r2SCAN+rVV10 gives Sr₃Po₂Br₂ in R-3m, No. 166 a magnetic moment per atom of 0.0 μB per atom.
GGA-PBEsol predicts that the (1 0 5) GaCu₃Ca surface in I4mm, No. 107 has a surface energy γ of 1.1 J/m².